Simulation summary

DFT (r2SCAN) run on TiPt8 (I4/mmm) finished: mean atoms-in-molecules (AIM) charge on Ti = 1.72 e, mean atoms-in-molecules (AIM) charge on Pt = -0.22 e
DFT (r2SCAN) run on IrScBi2O8 (Cmmm) finished: magnitude of the Ir spin magnetic moment with spin-orbit coupling = 0.47 Bohr magnetons, total spin magnetization with SOC = 1.04 μB per formula unit
DFT (r2SCAN) run on PtBa2 (P4_2/mnm) (remark: metallic, and in good metals electrons carry most of the heat) finished: bulk modulus divided by modulus of rigidity = 2.30, longitudinal wave speed c_L = 2.61 km/s, transverse elastic wave velocity v_t = 1.37 km/s, average sound velocity = 1.53 km/s, T_D = 129 K, κ_ph,min = 0.24 W/(m K)
DFT (r2SCAN) run on PdHgLiF6 (P4_2nm) finished: calculated direct gap E_g^dir = 0.75 eV, calculated SOC-corrected band gap = 0.65 eV
DFT (r2SCAN) run on In4Ca9 (I4/m) finished: mean atoms-in-molecules (AIM) charge on Ca = 1.23 e, mean atoms-in-molecules (AIM) charge on In = -2.69 e
DFT (r2SCAN) run on ZrYPSe (R3m) finished: ΔE_f = -1.73 eV per atom
DFT (r2SCAN) run on Rh2CoFe (I-4m2) finished: absorptive part of the interband relative permittivity at 3 eV = 17, absorptive part of the interband relative permittivity at 5 eV = 6.2
r2SCAN+rVV10 run on HgK2Rb2As2 (R-3m) finished: electron band mass = 0.28 m_0
r2SCAN+rVV10 run on Y2SrS4 (Cmcm) finished: stiffness matrix element C44 = 31.7 GPa, stiffness matrix element C55 = 28.6 GPa, stiffness matrix element C66 = 50.6 GPa
DFT (r2SCAN) run on AgSrBaGe (F-43m) finished: V/N = 31.0 Å3/atom
r2SCAN shifted to the HSE06 gap run on GaRb3O3 (C2/m) finished: absorption threshold for vertical transitions at α = 1 μm⁻¹ = 4.38 eV, calculated absorption onset energy minus bandgap = 0.29 eV, absorption threshold for vertical transitions at α = 10 μm⁻¹ = 5.15 eV, absorption coefficient at 589 nm from direct transitions = 0.00 per μm, ideal PCE at 0.5 μm absorber thickness (direct transitions only) = 0.0 %
r2SCAN+rVV10 run on C6H14N8NiO2 (P2_1/c) finished: mean Bader basin volume V_Bader of Ni = 11.7 Å3, mean Bader basin volume V_Bader of C = 7.8 Å3, mean Bader basin volume V_Bader of O = 14.8 Å3, mean Bader basin volume V_Bader of N = 12.1 Å3, mean Bader basin volume V_Bader of H = 5.7 Å3
r2SCAN+rVV10 run on TlPaCl5 (C2/c) finished: electric field gradient V_zz at Tl = -6.30 ×10²¹ V/m², η of the EFG at Tl = 0.48
DFT (r2SCAN) run on AlAuV4C2 (P-6m2) finished: N(E_F) including spin-orbit coupling = 0.47 per eV per atom
DFT (r2SCAN) run on La2Zn4In3Al (P-4m2) finished: In 5s orbital occupancy per atom = 1.3, E_F-referenced center of mass of the occupied In 5s partial DOS = -5.97 eV, In 5p orbital occupancy per atom = 2.8, E_F-referenced center of mass of the occupied In 5p partial DOS = -2.53 eV, Al 3p orbital occupancy per atom = 2.5, E_F-referenced center of mass of the occupied Al 3p partial DOS = -2.88 eV
DFT (r2SCAN) run on Pd5Se (Cmmm) finished: V/N = 15.3 Å3/atom